Computed values

compound & symmetry & theory & magnetization M [μ_B/atom] \\
\hline
Cu3AsS4 & Pmn21 & r²SCAN & 0.0 \\
magnesium rhodium hydride MgRh3H4 & P4/mmm & r²SCAN & 0.0 \\
intermetallic Nb4Co5Ni2Ga4 & I-42m & r²SCAN & 0.4 \\
CsAl2NbO6 & P-1 & r²SCAN & 0.0 \\
FeBaGe2O6 & C2/c & r²SCAN+U & 0.0 \\
NaBe2BO3F2 & R3 & r²SCAN & 0.0 \\
strontium lead manganese oxide SrPbMnO4 & P4/mbm & r²SCAN+rVV10 & 0.0 \\
lanthanum actinium silver phosphide LaAcAg2P4 & Cm & r²SCAN+rVV10 & 0.0 \\
cesium calcium indium selenide CsCaInSe3 & Cmcm & GGA-PBE & 0.0 \\
low-temperature monoclinic CsH2PO4 & - & GGA-PBE & 0.0 \\
alpha-Li3BO3 & - & r²SCAN & 0.0 \\
barium tin technetium oxide Ba2SnTcO6 & P4/mmm & r²SCAN & 0.0 \\
Na2TlGaS4 & I-4 & r²SCAN & 0.0 \\
sodium gold oxide Na5AuO3 & Cccm & r²SCAN & 0.0 \\
gallium aluminum chromium oxide Ga2AlCrO6 & Cmc21 & r²SCAN+U & 0.0 \\
Lu2C & R-3m & r²SCAN & 0.1 \\